## NaCuO2 (space group C2/m, No. 12)
G0W0 from HSE06 results
lowest direct HSE06+G0W0 bandgap: 3.63 eV
Eg^dir − Eg (HSE06+G0W0): 0.41 eV

## (100)-oriented G-phase Ta6Co16Si7 surface
r2SCAN results
surface energy per unit area: 2.98 J/m2

## Sr3OTe2 (space group Pnma)
r2SCAN results
net magnetization: 0.00 μ_B/atom

## MnZnGe (space group P4/nmm, No. 129)
r2SCAN results
remark: the magnetic order is undecided
largest local moment: 3.41 μB
saturation magnetization: 0.81 T
Fermi-level spin polarization magnitude: 7 %
min(E_non-FM) − EFM: -1 meV per magnetic atom

## CsCeMnO3 (space group Cmcm, No. 63)
r2SCAN+U results
formation enthalpy: -2.53 eV atom⁻¹

## NaBiSe2 (space group R-3m)
r2SCAN+rVV10 results
shear modulus μ: 25 GPa
Young's modulus E: 63 GPa

## anti-Ruddlesden-Popper Ca4Sb2O (space group I4/mmm)
r2SCAN+rVV10 results
net magnetization: 0.00 μ_B/atom

## ScAuGe (space group P63mc, No. 186)
r2SCAN results
net magnetization: 0.00 μ_B/atom

## β-Co2P2O7
r2SCAN+U+rVV10 results
net magnetization: 0.00 μ_B/atom

## pyrite-type MgSe2 (space group Pa-3, No. 205)
r2SCAN+rVV10 results
net magnetization: 0.00 μ_B/atom

## BaLa2PtO5 (space group P4/mbm, No. 127)
r2SCAN results
shear modulus μ: 50 GPa
Young's modulus E: 133 GPa

## palmierite-type Ba3Nb2O8 (space group R-3m, No. 166)
HSE06 results
calculated Eg: 6.15 eV

## Li3SbO4 (space group P2/c), (100) surface
r2SCAN results
remark: may be polar
surface energy per unit area: 3.08 J/m2

## ZrV3O9 (space group Cc, No. 9)
r2SCAN+U results
calculated Eg: 0.60 eV

## Al2SeS2 (space group I41md, No. 109)
HSE06 results
calculated direct band gap: 3.93 eV

## rock-salt ScBi
r2SCAN results
mean atomic volume: 27.1 Å³/atom